First-principles data

We ran rSCAN on orthorhombic Ti$_4$TaN$_5$ [Immm, #71] and found that its density of states within about 0.2 eV of the Fermi level is 0.419 states/eV per atom.
When orthorhombic ordered SrAuSi$_{0.5}$Ge$_{0.5}$ [Pmm2, #25] is calculated with DFT (PBEsol), the density of states within about 0.2 eV of the Fermi level is 0.534 states/eV per atom.
We ran RPBE on hexagonal TaHfC$_2$ [P$\bar{6}$m2, #187] and found that its density of states within about 0.2 eV of the Fermi level is 0.546 states/eV per atom and its mean Fermi velocity is 4.045 10⁵ m/s.
When trigonal MoReS$_3$Se [P3m1, #156] is calculated with PBE+D3(BJ), the density of states within about 0.2 eV of the Fermi level is 0.515 states/eV per atom, the spin polarisation near the Fermi level is 15.05 % and the largest spin moment on one atom is 0.379 μB.
We ran DFT (PBEsol) on B20 NiSi [P2$_1$3, #198] and found that its density of states within about 0.2 eV of the Fermi level is 0.333 states/eV per atom.
When orthorhombic InCuSn$_2$ [Pmma, #51] (lattice fixed to that of AuCuSn$_2$) is calculated with DFT (PBE), the density of states within about 0.2 eV of the Fermi level is 0.394 states/eV per atom.
We ran DFT (PBEsol) on fluorite-type CoSi2 [Fm-3m] (at 6 GPa) and found that its density of states within about 0.2 eV of the Fermi level is 0.331 states/eV per atom and its mean Fermi velocity is 7.620 10⁵ m/s.
We ran PBE+D3(BJ) on monoclinic HfTaSe$_4$ [P2/m, #10] (+2.4% (100) biaxial strain) and found that its density of states within about 0.2 eV of the Fermi level is 0.379 states/eV per atom, its energy relative to the unstrained cell is 11.99 meV/atom and its mean in-plane stress, positive in tension is 3.399 GPa.
When Cs2MoZnF6 [Fm-3m] is calculated with DFT (PBE), the density of states within about 0.2 eV of the Fermi level is 0.766 states/eV per atom, the spin polarisation near the Fermi level is 100 % and the largest spin moment on one atom is 1.085 μB.
When tetragonal V$_2$O$_5$ [I4/mmm, #139] is calculated with DFT (PBEsol), the density of states within about 0.2 eV of the Fermi level is 0.301 states/eV per atom.
We ran vdW-DF-cx on Pb2TiRuO6 [Pmm2] (-0.8% biaxial strain in the (001) plane) (remark: doubtful: the k-mesh, or the interpolation on it, may be too coarse) and found that its density of states within about 0.2 eV of the Fermi level is 0.399 states/eV per atom and its spin polarisation near the Fermi level is 14.29 %.
We ran LDA (VWN) on B2 PdMn (remark: not the ground state) and found that its density of states within about 0.2 eV of the Fermi level is 0.591 states/eV per atom, its mean Fermi velocity is 5.762 10⁵ m/s, its spin polarisation near the Fermi level is -42.51 % and its largest spin moment on one atom is 3.966 μB. As measured, PdMn (CuAuI type, P4/mmm) has an ordered moment of 4.4 μB (for Mn, 298 K, neutron diffraction).
We ran DFT (PBE) on orthorhombic V$_2$PbGe [Pmmm, #47] and found that its density of states within about 0.2 eV of the Fermi level is 0.901 states/eV per atom and its mean Fermi velocity is 3.359 10⁵ m/s.
When rock-salt HfC [Fm$\bar{3}$m, #225] ([001], [110] shear strain component = +3.38%) is calculated with DFT (PBE), the density of states within about 0.2 eV of the Fermi level is 0.142 states/eV per atom.
We ran WC on PbSiGe2 [R3m] (+1.6% uniaxial strain along [0001]) and found that its density of states within about 0.2 eV of the Fermi level is 0.160 states/eV per atom and its mean Fermi velocity is 6.494 10⁵ m/s.
We ran DFT (PBEsol) on monoclinic Ni$_3$Sn$_2$Sb$_2$ [C2/m, #12] (+1% (100) biaxial strain) and found that its density of states within about 0.2 eV of the Fermi level is 0.429 states/eV per atom, its energy relative to the unstrained cell is 1.837 meV/atom and its mean in-plane stress, positive in tension is 1.668 GPa.